First-principles data

[r²SCAN] low-density non-crystalline InGaZnO₄ (mass density 5.53 g/cm³), O atom (bonded to 2 In and 1 Ga; 3.18 Å from the defect) at interstitial H (charge +1; as a hydroxyl; nearest metals Ga at 2.4 Å, Ga at 2.5 Å, In at 2.7 Å, Ga at 2.8 Å and In at 3.5 Å) (remark: not checked against measurements; a learned potential made the glass; without the cell's charged background, about 0.2 eV higher per unit of positive charge; with the core hole its sign may differ): O 1s binding energy shift without final-state effects, relative to the O average in the defect-free film = 0.20 eV, initial-state ΔBE(O 1s) vs. the same atom without the defect = 0.23 eV